PBEsol on HSE06 geometries run on wurtzite GaN [No. 186], Zn(Ga)–Mn(Ga) pair, charge -1, spin 2, about Cs symmetry, nucleus: Ga with 4 N at 1.91 to 1.96 Å, 3.17 Å from the atom with the most spin, mean of 2 alike (remark: the isotropic part lacks core polarization) finished: isotropic ⁶⁹Ga hyperfine coupling a = 31.9 MHz, axial ⁶⁹Ga hyperfine coupling b (A∥ = a + 2b) = 1.87 MHz